r2SCAN+rVV10 run on C20H34N4O8 [P-1] finished: electrons per atom (filled shells, N 2p) = 4.0, band centre from the valence band top (filled shells, N 2p) = -5.78 eV
r2SCAN run on VRh5In4 [#123] finished: electrons per atom (filled shells, In 5p) = 2.0, band centre from the Fermi level (filled shells, In 5p) = -4.16 eV